DFT results

HSEsol run on trigonal Fr3HI2 [P-3m1] finished: B_0 = 9 GPa
DFT-PBEsol run on rhombohedral CaRuNi3O8 [R-3m] finished: density of states N(E) averaged over approximately E_F ± 0.4 eV = 0.694 states/eV per atom, spin polarisation near the Fermi level = -2.28 %, largest local magnetic moment (spin contribution) = 0.922 μ_B
DFT-PBEsol run on TiTa4Fe5 [P4/mmm] finished: B_0 = 232 GPa
PET-MAD-S 1.6 (machine-learned potential) run on tetragonal In4BiTe3 [I4/mmm] (remark: without LO-TO splitting) finished: highest-frequency Γ mode without LO–TO splitting = 122 cm⁻¹
MACE-MPA-0 (machine-learned potential) run on tetragonal Pd7In [I4/mmm], -1.5% uniaxial strain along [001] finished: average volume per atom = 16.0 Å³ per atom
DFT-PBEsol run on YAg2Sb [P63/mmc] finished: E_form = -0.46 eV/atom
SCAN run on Mn6BSi2 [P-62m], spins ferromagnetic finished: calculated electronic band gap = 0.00 eV
DFT-PBEsol run on monoclinic CuCo2CrO4 [C2/m], +2.4% biaxial strain in the (001) plane, other dimensions held finished: calculated electronic band gap = 0.00 eV